* RbN2H6Cl (Ibam, No. 72): r²SCAN+rVV10 Rb-site V_zz -3.47 ×10²¹ V/m², EFG asymmetry parameter η at the Rb site 0.02, Rb quadrupolar coupling constant C_Q (absolute value) 11.2 MHz, highest zero-field quadrupole resonance frequency of the Rb nuclei 5.61 MHz, N-site V_zz -7.47 ×10²¹ V/m², EFG asymmetry parameter η at the N site 0.01
* Zr5MoRu4 (P4/mmm): r²SCAN small-sphere absorption in water over the 400–700 nm range 11 μm²/μm³, small-sphere absorption in water over the 700–1350 nm range 4.6 μm²/μm³
* InAgScLi (F-43m, No. 216): r²SCAN In 5p PDOS per atom integrated over occupied states 3.1, occupied In 5p band center relative to the Fermi level -2.25 eV
* V2MoF8 (C2/m): r²SCAN+U V 3d PDOS at E_F (states/eV/V atom) 3.35, Mo 4d PDOS at E_F (states/eV/Mo atom) 0.099, F 2p PDOS at E_F (states/eV/F atom) 0.10
* CrBa2N3 (Cmcm, No. 63): r²SCAN Cr quadrupolar coupling constant C_Q (absolute value) 11.3 MHz, highest zero-field quadrupole resonance frequency of the Cr nuclei 5.70 MHz
* CuLiCO3 (Ibca, No. 73): r²SCAN shifted to the HSE06 gap index of refraction along a at a wavelength of 589 nm 1.93, refractive index at 589 nm for light polarized along b 1.94, n (E ∥ c, λ = 589 nm) 1.84
* BaMnF6 (R-3): r²SCAN+U Ba-site V_zz 7.17 ×10²¹ V/m², EFG asymmetry parameter η at the Ba site 0.00, Ba quadrupolar coupling constant C_Q (absolute value) 40.9 MHz, highest zero-field quadrupole resonance frequency of the Ba nuclei 20.5 MHz, Mn-site V_zz -0.33 ×10²¹ V/m², EFG asymmetry parameter η at the Mn site 0.00
* AlPd6Ge (P4/mmm, No. 123): r²SCAN real relative permittivity (n² − k²) at 633 nm 3.0, ε_2 at 633 nm 36
* AuPdO2 (P63/mmc, No. 194): r²SCAN Fermi-level density of states g(E_F) in the presence of SOC 0.36 per eV per atom
* Zn4AuMg (Cmcm, No. 63): r²SCAN reflectance at 450 nm 80 %, reflectance at 550 nm 77 %, reflectance at 633 nm 79 %, reflectance at 650 nm 79 %
* C2H18MgN2O12S2 (P-1, No. 2): r²SCAN+rVV10 H–O nearest-neighbor distance 0.98 angstrom, N–H nearest-neighbor distance 1.03 angstrom, H–C nearest-neighbor distance 1.09 angstrom, S–O nearest-neighbor distance 1.47 angstrom, Mg–O nearest-neighbor distance 2.07 angstrom
* Ir3Ti2Mg (P4/mmm, No. 123): r²SCAN real relative permittivity (n² − k²) at 633 nm 11, ε_2 at 633 nm 24
* CuPtLaGe2 (I-4m2, No. 119): r²SCAN mean atoms-in-molecules (AIM) basin volume for La 21.4 Å3, mean atoms-in-molecules (AIM) basin volume for Pt 22.5 Å3, mean atoms-in-molecules (AIM) basin volume for Cu 14.2 Å3, mean atoms-in-molecules (AIM) basin volume for Ge 18.2 Å3
* NiSr2 (Pnma, No. 62): r²SCAN+rVV10 net magnetization 0.00 μ_B/atom
* PtZnSr2O6 (R-3, No. 148): r²SCAN DOS at the Fermi level 0.36 per eV per atom
* Sr2ScSbO6 (P21/c): r²SCAN mean atomic volume 13.0 Å^3/atom
* Cu2RbCs3F9 (P-3m1, No. 164): r²SCAN shifted to the HSE06 gap n_⊥c (λ = 589 nm) 1.71, n (E ∥ c, λ = 589 nm) 1.72
* AcFrSe2 (R-3m, No. 166): r²SCAN+rVV10 formation energy -2.06 eV/atom
* ScZn3P3 (P63/mmc): r²SCAN mean atoms-in-molecules (AIM) basin volume for Sc 10.9 Å3, mean atoms-in-molecules (AIM) basin volume for Zn 14.0 Å3, mean atoms-in-molecules (AIM) basin volume for P 25.0 Å3
* Pd3P2Se6S2 (P-3m1, No. 164): r²SCAN+rVV10 in-plane (ab) electron effective mass 0.35 m_e, conduction-band effective mass along c 1.6 m_e
* Ti4TaMn5 (P4/mmm): r²SCAN absolute value of the spin moment μ_S at the Ta site (SOC included) 0.17 Bohr magnetons, total spin magnetization with SOC 3.80 μB per formula unit
* Co7Te4O12Br6 (C2/c, No. 15): r²SCAN+U B_0 33 GPa
* YV2Al20 (Fd-3m): r²SCAN L* (CIELAB colour) 85, a* coordinate in CIELAB color space 0.00, colour coordinate b* 2, C* (CIELAB color) 2
* Hf3Ir2CuAl3 (P-62m): r²SCAN real relative permittivity (n² − k²) at 633 nm -2.1, ε_2 at 633 nm 26